We ran r²SCAN on HSE06 geometries on the C interstitial (C(i)) in β-trisilicon tetranitride (charge -1, spin 1/2, about Cs symmetry, nucleus: N with 3 Si at 1.73 to 1.74 Å, 3.47 Å from the atom with the most spin, mean of 2 alike) and found that its ¹⁴N NQCC is -2.21 MHz and its Voronoi spin population of the atom is 0.007 electrons.